At the r²SCAN+rVV10 level, a PbSe(100) [Fm3̄m]/YInO₃(101̄0) [P6₃cm] stack shows a W_sep of 1.22 J m-2, a minimum distance across the interface d_min of 2.34 Å and an interfacial dipole of 0.839 eV.

According to r²SCAN+rVV10, a GdScO₃(110) [Pnma]/GeSb₂Te₄(0001) [R3̄m] stack has a W_sep of 0.362 J m-2, a minimum distance across the interface d_min of 3.10 Å and an interfacial dipole of -0.296 eV.